Computed values

trigonal scandium lutetium oxide (ScLuO₃) [P3m1, no. 156] (+3.6% isotropic strain within the (0001) plane) was studied in HSE06, where its calculated energy band gap equals 5.21 eV.
Within SevenNet-l3i5 (machine-learned potential), Hf2ZrSnO8 [Pm] is found to have a bulk modulus B of 140 GPa.